compound; system; method; remark; out-of-plane IR intensity per cell [km/mol]
α-cristobalite SiO2(101) with 4.9 single silanols per nm²; "band of the bend of OH bonded to Si (mixed with the Si-O stretch of OH bonded to Si; 3 modes per cell) at the reacting site after the step O-H* + HfCl4 → O-HfCl3* + HCl, 1.6 nm² cell"; r²SCAN+rVV10; "not checked against measurements; the product may have lower forms; less sure, as it couples to atoms that were held"; 110
NH₂/H-terminated Si(100)-(2×1) (one of each per dimer, all NH₂ on the same side of the dimer row); band of the scissor of NH2 bonded to Si (3 modes per cell) at the reacting site after the step N-H* + MoO2Cl2 → N-MoO2Cl* + HCl, A_cell = 1.2 nm²; rev-vdW-DF2; "not checked against measurements; the product may have lower forms"; 23
β-Si₃N₄(0001) with surface densities of 6.0 nm⁻² for NH₂ and 6.0 nm⁻² for NH; band of the N-H stretch of NH bonded to two Si (one mode per cell) at the reacting site after the step N-HfCl3* + NH3 → N-HfCl2(NH2)* + HCl (earlier: HfCl4 binds at N-H and loses Cl as HCl), A_cell = 1.5 nm²; DFT (PBEsol); "not checked against measurements; the product may have lower forms"; 12